[DFT-r2SCAN] substitutional H on an O site (H_O) in low-density amorphous InGaZnO4 (5.24 g/cm³), q = 0, H–Ga = 1.65 Å, H–Zn = 1.75 Å, nearest O at 2.80 Å from H (remark: a learned potential made the glass): H Bader charge = -0.45 e